Computed values

crystal & functional & remark & result \\
\hline
substitutional B on Si site 1 of plane 4, with 4 Si nearest neighbors, in sample 1 of an amorphous Ti$_{0.50}$Si$_{0.50}$ contact to Si & r2SCAN meta-GGA & - & excess volume introduced by the dopant -12.5 Å³; residual energy following removal of the dopant impurity 0.00048 eV; size of the volume change retained after the dopant is taken out 0.0080 Å³ \\
oxygen adlayer on an Al(111) slab strained by -4.8% & RPA (GPAW, free layers: 2, k points: 12, layers: 4) & - & differential O chemisorption energy (1/2 → 1 ML) -4.40 eV \\
elementary Li diffusion step along the O–Si⁴⁺–O linkage around site no. 22 at the model B Si(001)–SiO$_2$ interface (θ(Si–O–Si) = 150° and 152°, charge +1) & HSE06 (VASP, on a learned potential's structure) & - & E$_{final}$ − E$_{initial}$ for the jump -0.550 eV \\
Si migration along O-Si⁴⁺-O in amorphous SiO$_2$ (model A, around site 21, Si-O-Si angles 125° and 130°) & HSE06 (VASP, on a learned potential's structure, mesh: 2) & - & E$_{final}$ − E$_{initial}$ for the jump 0.400 eV \\
substitutional As on Si site 1 of plane 3, with 4 Si nearest neighbors, in sample 17 of an amorphous Ti$_{0.50}$Si$_{0.50}$ contact to Si & r2SCAN meta-GGA & - & excess volume introduced by the dopant 1.98 Å³; residual energy following removal of the dopant impurity 0.00042 eV; size of the volume change retained after the dopant is taken out 0.26 Å³ \\
a Σ13(510) grain boundary in W with S in hole 3 and S for its tight atom, in a 2-fold cell & r²SCAN (VASP, on a learned potential's structure, cutoff ev: 450, mesh ang: 32, semicore: True) & - & segregation energy normalised per defect -1.89 eV; grain boundary formation energy 1.29 J/m^2 \\
O-covered Rh–Ir–Rh(111) surface under a strain of +1% & BEEF-vdW (VASP) & - & O chemisorption energy at 1/4 ML -1.73 eV; differential adsorption energy of oxygen on going from 1/4 to 1/2 monolayer -1.31 eV \\
Σ = 13 (134) boundary in molybdenum & r²SCAN (VASP, on a learned potential's structure, cutoff ev: 450, mesh ang: 45, semicore: True) & - & grain boundary formation energy 1.97 J/m^2 \\
Σ3 twist (110) tungsten grain boundary with an impurity O atom occupying interstice 1 & r2SCAN meta-GGA & - & segregation energy normalised per defect -1.65 eV; excess volume 0.328 Å \\
2× Cu Σ5(210) grain-boundary supercell with C inserted interstitially at site 2 & r2SCAN meta-GGA & - & segregation energy normalised per defect -0.94 eV; grain boundary formation energy 0.48 J/m^2; excess volume 0.568 Å; specific resistance 0.513 fΩ m² \\
O2 on Re(0001), with oxygen at 1/4 ML & BEEF-vdW (Quantum ESPRESSO) & may be unconverged & work function of the surface without the incoming O$_2$ 5.45 eV \\
Σ17(530) grain boundary in Cu with O at interstitial site 1 & r2SCAN meta-GGA & - & segregation energy normalised per defect -1.20 eV; grain boundary formation energy 0.43 J/m^2; excess volume 0.442 Å; specific resistance 0.466 fΩ m² \\
oxygen on a monolayer of Zr on Hf(0001) at +0.7% strain & the mean of r²SCAN and BEEF-vdW & - & differential O chemisorption energy (1/2 → 1 ML) -5.12 eV; energy to exchange the top two layers with adsorbed oxygen -0.045 eV/atom \\
O-covered Ni(111) prepared by dosing 10 L of O$_2$ at 300 K & the mean of r²SCAN and BEEF-vdW & a bulk oxide is more stable & adsorption energy of the last-adsorbed oxygen atoms -1.17 eV; integral adsorption energy per O atom -2.06 eV \\
-2%-strained Co(1 ML)/Ni(111) surface with adsorbed oxygen & r²SCAN (our DFT code, four layers) & - & O chemisorption energy at 1/4 ML -2.70 eV; differential adsorption energy of oxygen on going from 1/4 to 1/2 monolayer -1.59 eV \\
Σ11(113) grain boundary in Ir with N at interstitial site 1 (2-fold supercell) & r²SCAN (VASP, on a learned potential's structure, cutoff ev: 450, mesh ang: 32) & - & segregation energy normalised per defect 0.39 eV; grain boundary formation energy 0.87 J/m^2 \\